Simulation summary

amorphous Si3N4 with 4.3 NH2 and 4.3 NH per nm², reaction [C2H3O2]* + HfCp2Me2 → Me* + [C2H3O2]Hf(C5H5)2Me (HfCp2Me2 = bis(cyclopentadienyl)dimethylhafnium) at a full inhibitor layer of acetic acid (bound by AcOH + NH2* → C2H3O2* + NH3; 4.3 per nm²), 1.16 nm² cell, gas at 10 Pa by transition-state theory on HSE06-D3(BJ)//r²SCAN+rVV10 (remark: not checked against measurements; from a constrained structure, not a true saddle; its edge-sharing tetrahedra may be unusually reactive; one patch of a glass that a learned potential made; other bonds change too; the slab has a lower form; the true top may be higher; with estimated vibrations) → log10(k/s⁻¹) from the adsorbed state at 250 °C -14.5
adsorbed N2O on bare Ti(0001), coverage 0.84 per nm², reacted: split into N2 (on Ti) and O (on Ti), 1 N-O bond opened by vdW-DF2 (remark: the same calculation in r2SCAN+rVV10 missed its lab check; other products may be lower) → ΔE_ads, reactive, from the gas phase (exothermic < 0) -9.81 eV
a-InGaZnO (In:Ga:Zn = 1:3:6), O atom (neighbours Zn at 1.85 Å (which has 3 O), Zn at 1.97 Å (5 O), In at 2.08 Å (4 O); 2.81 Å from the defect) at an O vacancy holding one H (charge +1; as H on metal; the missing O was bonded to 1 In, 1 Ga and 2 Zn; nearest metals Ga at 1.9 Å, Zn at 2.0 Å, Zn at 2.4 Å, In at 2.8 Å and Zn at 3.6 Å) by HSE06 on r²SCAN geometries (remark: such values missed their lab check; a learned potential made the glass) → ¹⁷O quadrupole coupling constant (C_Q) 6.05 MHz, quadrupolar asymmetry 0.30
Br in place of one Cu atom 4.1 Å below the Cu(111) surface by r²SCAN+rVV10 on rescaled rev-vdW-DF2 geometries (remark: the same calculation in rev-vdW-DF2 missed its lab check on pure metals) → substitution energy ΔE_sub (Br source: HBr gas minus 0.5 H2, Cu sink: solid Cu) 2.60 eV
single Sn atom on freestanding 1H-WS2 monolayer with two adjacent S column vacancies (four S atoms missing), at its landing site by r²SCAN+rVV10 → Bader charge on the Sn atom 0.52 e, Hirshfeld spin moment of Sn 0.00 Bohr magnetons, total magnetization 0 Bohr magnetons, shortest Sn-W distance 2.86 angstrom
Cl⁺ fragment ion production via e⁻ + TaOCl → TaO + Cl⁺ + 2e⁻ in the gas phase by r²SCAN-D4//ωB97X-D3(BJ) (remark: not checked against measurements; a ground state's spin is unsure; lacks the spin-orbit correction) → thermochemical threshold E_th(0 K) 17.80 eV
wurtzite GaN in P63mc, C on N's site, with the pure elements as reservoirs by HSE06 (remark: not checked against measurements) → defect formation energy E^f for a mid-gap Fermi level 3.18 eV, energetically most favorable charge state, Fermi level halfway between VBM and CBM -1 e, defect formation energy ΔH_D,q (q = +1, E_F = E_V) 3.81 eV, defect formation energy ΔH_D,q (q = 0, E_F = E_V) 4.00 eV, defect formation energy ΔH_D,q (q = -1, E_F = E_V) 4.79 eV
additional NH on Ir(111) already covered with 5.8 NH/nm², periodic surface cell of 1.03 square nanometres by rev-vdW-DF2 (remark: this method missed its lab check on clean surfaces) → formation energy ΔE_f with respect to gaseous NH3 and H2 0.66 eV, adsorption energy penalty vs. the clean surface (positive = weaker binding) 0.88 eV
O* on Al-terminated γ-TiAl(110) by optB88-vdW//rev-vdW-DF2 (remark: the same calculation in rev-vdW-DF2 missed its lab check) → formation energy ΔE_f with respect to gaseous H2O and H2 -2.23 eV
breakdown of Si2 already adsorbed on mixed aluminum/cobalt-terminated CoAl(110) into 2 adsorbed silicon atoms by rev-vdW-DF2 → Si–Si separation in the transition state of the bond undergoing scission 2.69 angstrom, abs(ν_imag) at the TS, rigid slab 5 cm-1, q_ads(TS), net Bader charge -0.14 e, ZPE correction to E_a,fwd -0.01 eV
amorphous form of WN, nonmagnetic calculation by r2SCAN (remark: not checked against measurements; a learned potential made the glass) → mass density, ρ 14.01 g/cm³, density of states at the Fermi level 0.30 states/(eV atom)
CH2CCC on Ru(0001) by rev-vdW-DF2 (remark: this method missed its lab check) → formation energy ΔE_f with respect to gaseous CH4 and H2 4.48 eV
low-density non-crystalline InGaZnO4 (mass density 5.53 g/cm³), O atom (neighbours Ga at 1.83 Å (which has 4 O), In at 2.03 Å (6 O), In at 2.13 Å (5 O); 3.92 Å from the defect) at interstitial H (charge -1; as H on metal; nearest metals Ga at 1.5 Å, Ga at 2.5 Å, Ga at 2.6 Å, Zn at 3.2 Å and Ga at 3.4 Å) by LAK ΔSCF on r²SCAN geometries (remark: not checked against measurements; a learned potential made the glass; usually not the lowest form at this charge; includes a lasting rearrangement of the glass; without the cell's charged background, about 0.2 eV higher per unit of positive charge) → ΔE_B(O 1s) with respect to the pristine-film O average -0.27 eV
LaPdTl in P-62m, cell and coordinates from the r²SCAN meta-GGA by PBEsol + Boltzmann transport with a constant mean free path (remark: the same calculation in r2SCAN missed its lab check; so anisotropic that a polycrystal's value can lie far from the mean) → apparent Hall density at T = 295 K based on the magnitude of the average R_H 1.27 ×10²² cm⁻³, 295 K Hall mobility per nm of MFP 2.56 cm² V⁻¹ s⁻¹
clean TiN(100), C atom (bonded to 3 H and C) of intact adsorbed butanal, coverage = 0.86/nm2 by RPBE ΔSCF on r²SCAN+rVV10 geometries (remark: not checked against measurements; the hole is probably overscreened in this small cell; a charge-transfer final state, so the main line may lie higher) → core-level C 1s binding-energy shift (relative to C bonded to 3 H and C in gaseous butanal, after adding the adsorbate-free surface's work function) -2.16 eV
substitutional N on the O site in amorphous Ga-Zn-O (Ga:Zn = 2:1), at an O site with original bond lengths of 1.82 and 1.84 Å (Ga–O) and 1.95 Å (Zn–O), E_F at the CBM, relative to ½N2 and ½O2 by r2SCAN (remark: a learned potential made the glass; not checked against measurements, and a related check on crystals missed; a single hole may be bound too weakly; one site in one model) → ΔE_f (charge 0) 4.49 eV
a-InGaZnO (In:Ga:Zn = 2:1:2), O atom (bonded to 2 In and 2 Ga; 2.72 Å from the defect) at an O vacancy holding one H (charge -1; as H on metal; the missing O was bonded to 1 In, 1 Ga and 2 Zn; nearest metals Ga at 1.5 Å, In at 1.9 Å, Zn at 2.2 Å, In at 3.0 Å and In at 3.6 Å) by r2SCAN (remark: such values missed their lab check; a learned potential made the glass; metals trap two of the electrons, and in HSE06 such forms are almost never as stable as charge +1) → ¹⁷O quadrupole coupling constant (C_Q) -2.72 MHz, quadrupolar asymmetry 0.85
the reaction CHNH* → CH* + NH* on Al/Sc-terminated Al3Sc(111) by rev-vdW-DF2 (remark: this method missed its lab check) → E_TS − E_IS, with the adsorbed reactant as initial state 0.75 eV
Al in Fm-3m, free-standing 1.83 nm thick (110) film, 13 atomic layers, 300 K, current along [1-10] by r2SCAN (remark: not checked against measurements) → ballistic conductance per unit width G/W 31.1 G₀/nm, ballistic Landauer conductance per cross-sectional area G/A 1.31 ×10¹⁵ S/m², ratio of ballistic conductance per cross-sectional area to that of the bulk 0.956, conductivity ratio σ/σ_bulk assuming equal, constant relaxation times 0.827
hydroxylated anatase TiO2(001) (4.7 terminal OH nm⁻²) after exchange of 1.6 OH nm⁻² for Cl, reaction OH(surface) + 1/2 Cl2(g) → Cl(surface) + 1/2 O2(g) + 1/2 H2(g), in-plane supercell area: 1.28 nm2 by r²SCAN+rVV10 (remark: not checked against measurements) → integral reaction energy at this coverage, averaged from zero coverage 1.48 eV
adsorbed Ta(CO) on Si-terminated TaSi2(10-12) by optB88-vdW//rev-vdW-DF2 (remark: the same calculation in rev-vdW-DF2 missed its lab check; the surface itself rearranges) → ΔE_f [Ta(s), CH4(g), H2O(g), H2(g) reference] 1.23 eV
alpha-SnO, tungsten atom occupying a tin lattice site by DD-RSH-CAM (remark: a further charge may be stable; this method missed its lab check) → highest thermodynamically stable charge state 2 e, lowest thermodynamically stable charge state 0.00 e
the reaction CHOH* → COH* + H* on Rh(111) by harmonic transition-state theory on r²SCAN+rVV10//rev-vdW-DF2 (remark: the same calculation in rev-vdW-DF2 missed its lab check on barriers; the slab's lower magnetic state isn't used) → log10 of the forward rate constant in s⁻¹ at 200 °C 13.0, log10 of the forward rate constant in s⁻¹ at 300 °C 13.1, log10 of the forward rate constant in s⁻¹ at 400 °C 13.1, log10 of the reverse rate constant in s⁻¹ at 300 °C, per site at unit coverages 3.0
reaction tmeda* + O* → CH3N(CH3)CH2CHN(CH3)CH3* + OH* on Ni(111), tmeda: tetramethylethylenediamine by harmonic transition-state theory on optB88-vdW//rev-vdW-DF2 (remark: the same calculation in rev-vdW-DF2 missed its lab check on barriers) → base-10 logarithm of the per-site forward rate constant in s⁻¹ at 200 °C and unit coverages -1.3, base-10 logarithm of the per-site forward rate constant in s⁻¹ at 300 °C and unit coverages 1.2, base-10 logarithm of the per-site forward rate constant in s⁻¹ at 400 °C and unit coverages 2.9, log10 of the reverse rate constant in s⁻¹ at 300 °C, per site at unit coverages 1.1
vapor-phase ligand metathesis of MoI4 with Si2H6 giving MoHI3 and SiH3SiH2I by transition-state theory with Eckart tunneling on PBE0-D3(BJ)//ωB97X-D3(BJ) (ωB97X-V for some structures) (remark: not checked against measurements) → common logarithm of the high-pressure limiting rate coefficient in cm³ molecule⁻¹ s⁻¹ at 100 °C -22.6, common logarithm of the high-pressure limiting rate coefficient in cm³ molecule⁻¹ s⁻¹ at 200 °C -20.8, common logarithm of the high-pressure limiting rate coefficient in cm³ molecule⁻¹ s⁻¹ at 300 °C -19.6, common logarithm of the high-pressure limiting rate coefficient in cm³ molecule⁻¹ s⁻¹ at 400 °C -18.8
RP-structured Ba2HfO4, (001) film, +2% epitaxial strain, P42/ncm phase, ideal RP cell axes, a ≤ b by PBEsol (remark: not checked against measurements; functionals give different space groups) → length of lattice vector a 4.232 angstrom, lattice parameter b 4.232 angstrom, lattice parameter c 13.151 angstrom, V_cell/Z 117.77 Å³, average M–X–M angle between connected octahedra 176.9 deg
amorphous SiO2 with 4.1 OH per nm², reaction [C5H9O2]* + MoCl5 → Cl* + [C5H9O2]MoCl4 at a full inhibitor layer of pivalic acid (bound by tBuCOOH + OH* → C5H9O2* + H2O; 2.8 per nm²), 1.45 nm² cell, gas at 10 Pa by transition-state theory on HSE06-D3(BJ)//r²SCAN+rVV10 (remark: not checked against measurements; an unconfirmed saddle; one patch of a glass that a learned potential made; the slab has a lower form; with estimated vibrations) → Arrhenius activation energy of the reaction from the adsorbed state at 400 °C 1.12 eV, log10(k/s⁻¹) from the adsorbed state at 400 °C 4.8, log10 k_r (reverse reaction, k_r in s⁻¹) at 400 °C 6.3, log10 of the reactive sticking probability at 400 °C -6.0
the gas-phase dissociation Ta(iPr)Cl4 → Ta(iPr)Cl3 + Cl by PBE0-D3(BJ)//ωB97X-D3(BJ) (remark: not checked against measurements) → bond dissociation energy at 0 K 3.84 eV
clean GaAs(110), etch step (*AsF)(*F)GaF2 → the surface without it + GaF3(g) (GaF3 leaving; once the site has reacted with 3 F2), in-plane supercell area: 1.35 nm2 by rev-vdW-DF2//r²SCAN+rVV10 (remark: not checked against measurements; the products lie above the transition state; the saddle covers only part of the step) → activation barrier 0.23 eV, maximum energy climb along the path through desorption, from any state to a later one 1.22 eV
Mn in place of Al at the 180° domain wall on (10-10) in wurtzite AlN, the zigzag inversion boundary IDB*, charge -1, one defect per 93 Å² of wall by LDA on r²SCAN+rVV10 geometries (remark: not checked against measurements; uncorrected for its images' field, which can attract the wall) → E_bind (defect–wall, positive when attractive) 0.041 eV, absolute energy difference between the two domains 0.000 eV
F⁻ + PtF⁺ ion-pair channel of gas-phase PtF2 under electron impact by r²SCAN-D4//ωB97X-D3(BJ) (remark: not checked against measurements; a ground state's spin is unsure) → thermochemical threshold E_th(0 K) 11.60 eV
MoSi2 in I4/mmm, ruthenium diffusing by the vacancy mechanism, occupying the Mo lattice site, associated with a missing Mo atom by optB86b-vdW on r²SCAN geometries (remark: the same calculation in r2SCAN missed its lab check; may not be converged with the cell's size; an upper bound) → extrinsic diffusion activation energy (fixed vacancy concentration) 5.67 eV